DFT results

Formula & Space group & Case & Method & Remark & Quadrupole coupling eQVzz/h of ⁶⁹Ga [MHz] & Field-gradient asymmetry η & Net spin on the atom (in its Voronoi cell) [electrons] & Net s spin on the atom (in its PAW sphere) [electrons] & Net p spin on the atom (in its PAW sphere) [electrons] & Net d spin on the atom (in its PAW sphere) [electrons] \\
\hline
wurtzite gallium mononitride & P63mc & substitutional Mg on the Ga site adjacent to the N vacancy (MgGa–VN), charge +1, spin 1/2, about Cs symmetry, nucleus: Ga with 3 N at 1.89 to 1.90 Å, with the most spin, mean of 2 alike & HSE06 hybrid DFT & this charge is never the stable one & 79.5 & 0.03 & 0.181 & 0.006 & 0.046 & 0.008 \\